{"formula": "layered hexagonal (held flat) Al0.67Sc0.33N with Y on 4.17% of the cation sites", "case": "stress-free, one quasi-random Al30Sc16Y2N48 cell", "xc": "r2SCAN", "remark": "not checked against measurements", "ΔE vs. wurtzite (B4) [meV per formula unit]": 96.7}
{"formula": "bond scission of adsorbed Al(CH3)3I that gives Al(CH3)3* and I* on molybdenum (111)", "xc": "harmonic transition-state theory on optB88-vdW//rev-vdW-DF2", "remark": "the same calculation in rev-vdW-DF2 missed its lab check on barriers", "log10(k_f/s⁻¹) at 200 °C": 10.1, "log10(k_f/s⁻¹) at 300 °C": 10.4, "log10(k_f/s⁻¹) at 400 °C": 10.7, "log10 k_b (s⁻¹ per site, unit coverages) at 300 °C": -5.8}
{"formula": "MgO", "sg": "Fm-3m", "case": "(311) surface plane, 16.4 Å slab, with a stepped cut in a cell of 5.14 × 5.93 Å at 107°, for the Mg atom 1.19 Å below the outermost atom", "xc": "r2SCAN", "remark": "may depend on the slab's thickness", "partial charge from Bader analysis [e]": 1.65, "shortest Mg-O interatomic distance [Å]": 2.005}
{"formula": "amorphous InGaZnO4 quenched at 270 K/ps", "case": "O vacancy (charge +1; the missing O was bonded to 1 In and 2 Zn; nearest metals Zn at 1.9 Å, Zn at 2.0 Å, In at 2.7 Å, Ga at 3.6 Å and Zn at 3.6 Å)", "xc": "LAK on r2SCAN geometries", "remark": "not checked against measurements; a learned potential made the glass; this form is never the stable one in HSE06", "rms EPR linewidth ΔB_rms (whole pattern, In, Ga and H hyperfine structure) [mT]": 7.8, "rms width of the whole ESR spectrum from In, Ga and H hyperfine coupling with the dominant nucleus omitted [mT]": 6.2, "spin-density participation ratio normalised to a cell of about 170 atoms": 0.053}
{"formula": "amorphous 1:1:2 indium-gallium-zinc oxide", "case": "O atom (bonded to 1 In, 1 Ga and 1 Zn; to 2 In, 1 Ga and 1 Zn without the defect; 2.41 Å from the defect) at an O vacancy (charge +2; the missing O was bonded to 2 In and 1 Ga; nearest metals In at 2.2 Å, Ga at 2.5 Å, In at 2.5 Å, Zn at 3.4 Å and In at 3.9 Å)", "xc": "r2SCAN", "remark": "not checked against measurements; a learned potential made the glass; includes a lasting rearrangement of the glass; without the cell's charged background, about 0.2 eV higher per unit of positive charge; with the core hole its sign may differ", "O 1s binding energy shift in the initial-state approximation, relative to the O mean in the pristine film [eV]": 0.15, "O 1s BE shift (initial state only, same atom, defective minus pristine) [eV]": -0.10}
{"formula": "polar orthorhombic (Pca21) HfO2 with La on 6.25% of the cation sites and compensating vacancies on 1.56% of the O sites", "case": "(111) film at 0% biaxial strain, one quasi-random Hf30La2O63 cell, single domain, axis 1 the long one and 3 along the polarization as counted from fluorite", "xc": "r2SCAN+rVV10", "remark": "not checked against measurements", "stiffness tensor element c44 [GPa]": 92, "stiffness tensor element c55 [GPa]": 85, "stiffness tensor element c66 [GPa]": 120}
{"formula": "a-HfO2/a-InGa3Zn2O8 stack", "case": "Hf atom (bonded to 8 O at 2.04 to 2.57 Å; 3.4 Å into the amorphous HfO2 from the interface) in a stack", "xc": "r2SCAN ΔSCF on HSE06 geometries", "remark": "atoms' shifts narrowly missed their lab check; one small model of the interface; the frozen core made Hf's shifts 21% too large in test molecules", "hafnium 4f binding energy minus its average over the interior of the amorphous HfO2 layer [eV]": 0.14}
{"formula": "atomic Ru(ads) on the Ru/Si-terminated (211) plane of CsCl-type RuSi", "case": "bulk-terminated surface", "xc": "r2SCAN", "remark": "not checked against measurements; its lowest form is Ru on Si's site plus Si adatom; a lower path may exist; may include the magnetism of the slab's underside; uses lower magnetic states in which it wasn't relaxed; this ideal face wouldn't be stable in equilibrium", "hop-rate prefactor across [01-1] (Vineyard, harmonic approximation) [THz]": 190, "absolute value of the imaginary vibrational frequency at the transition state, across [01-1] [THz]": 1.9}